DFT results

compound; symmetry; theory; result
Ca2SnZn2; Immm, No. 71; DFT (r2SCAN); "mean Ca Bader volume 15.7 Å³; mean Zn Bader volume 25.6 Å³; mean Sn Bader volume 37.5 Å³"
AgBrTe; P21/m, No. 11; r²SCAN+rVV10; volume per atom 28.8 Å3/atom
Al3Be2Hf3Ni; P-62m, No. 189; DFT (r2SCAN); "zz component of the Hf electric-field-gradient tensor in its principal axis system -16.2 ×10²¹ V/m²; Hf quadrupolar asymmetry parameter ηQ 0.04; absolute value of eQV_zz/h at the hafnium nucleus 1324 MHz; highest ν_NQR(Hf) 284 MHz; zz component of the Ni electric-field-gradient tensor in its principal axis system -2.04 ×10²¹ V/m²; Ni quadrupolar asymmetry parameter ηQ 0.00"
SrMg2Al2N4; Cm; DFT (r2SCAN); "elastic constant C11 231 GPa; elastic constant C12 75.8 GPa; elastic constant C13 96.1 GPa; elastic constant C22 280 GPa; elastic constant C23 77.9 GPa; elastic constant C33 233 GPa"